Calculated properties

At the r²SCAN+rVV10 level, interstitial chlorine in Hg2CdTe3 in #9 shows a volume that one added Cl atom takes up of 23.5 Å³ and a change of the cell's net moment with one Cl atom added of 0.00 μB.
At the r²SCAN+rVV10 level, La16TiCu15Sb32 in #121 shows a calculated band gap of 0.0 eV.
At the r²SCAN+rVV10 level, GeSiTe3 in #2 shows a volume of 35 Å³/atom.
According to the study of doping limits (r²SCAN+rVV10, against HSE06's band edges), ordered CuGa0.5Al0.5S2 in #82 has a n-type doping limit below the conduction-band bottom of 1.09 eV, a p-type doping limit above the valence-band top of -0.28 eV and a lower doping limit of -0.28 eV.